First-principles data

When CsLiTeBr₄Cl₂ (C2) (at 2 GPa) is calculated with HSE06 (remark: doubtful: two programs disagree under PBEsol), the unit-cell edge length b is 11.93 Å. We ran PBEsol on MgCdSnPbS₄ (I4̄) and found that its hole effective mass mh* harmonically averaged over directions is 0.720 m_e. When Na2AuGaF6 (C2/m) (+0.5% biaxial strain in the (100) plane) is calculated with PET-OMAD-S (machine-learned potential), the atomic volume is 14.6 Å^3/atom. We ran TASK on Fe3SnCd2 (P4/mmm) and found that its N(E) within ~0.2 eV of EF is 0.693 states/eV per atom, its spin polarization near the Fermi level is -64.57 % and its maximum spin magnetic moment on a single atom is 3.158 Bohr magnetons. When PuRu2Si2 (Fmmm) (+3.6% biaxial strain in the (001) plane, other dimensions held) is calculated with PBEsol (remark: not the ground state), the net spin moment is 0.00 μB/atom. When Y₂CoIr₂Pd (C2/m) is calculated with r2SCAN (remark: not the ground state), the N(E) within ~0.2 eV of EF is 0.589 states/eV per atom, the spin polarization near the Fermi level is -4.01 % and the maximum spin magnetic moment on a single atom is 1.873 Bohr magnetons. We ran mBEEF on Ba₂Sc₂O₅ (P4/mmm) and found that its conduction-band effective mass is 0.76 m_e. We ran MACE-MPA-0 (machine-learned potential) on CrCo5 (P4/mmm) (remark: without LO-TO splitting) and found that its highest optical phonon frequency at Γ is 226 cm⁻¹. When VMo2Se2Te4 (P3m1) is calculated with HISS, the maximum spin magnetic moment on a single atom is 1.626 Bohr magnetons. When ordered Ga₀.₂₅Al₀.₇₅P₀.₅As₀.₅ (Cmm2) is calculated with PET-MAD-S 1.6 (machine-learned potential), the atomic volume is 21.7 Å^3/atom. We ran r2SCAN on LuTe (P6̄m2) (on the lattice of HfTe) and found that its N(E) within ~0.2 eV of EF is 0.879 states/eV per atom and its average electron speed at the Fermi level is 4.114 10⁵ m/s. When ordered BaAl₀.₅Ga₀.₅SnH (P3m1) (+2.25% uniaxial strain along [0001]) is calculated with PET-OMAD-S (machine-learned potential), the E_strained − E_unstrained is 1.265 meV/atom and the uniaxial stress (+ tensile, − compressive) is 0.781 GPa. When NbS₂ (R3̄m) is calculated with rVV10, the atomic volume is 20.4 Å^3/atom. We ran PET-OMat-S (machine-learned potential) on ordered Zr₀.₅Ti₁.₅Pt₂InSb (C2) and found that its lowest optical phonon frequency at Γ (imaginary shown as negative) is 76.42 cm⁻¹. When Ti₆MoCu (I4/mmm) is calculated with EAM (force field) (remark: doubtful: it relaxed to a cell whose proportions differ from the given one's by over 8%), the atomic volume is 16.8 Å^3/atom. When KNaTa2O6 (Amm2) (+1.5% biaxial strain in the (001) plane) is calculated with HSE06@PBE, the theoretical Eg^dir is 4.138 eV.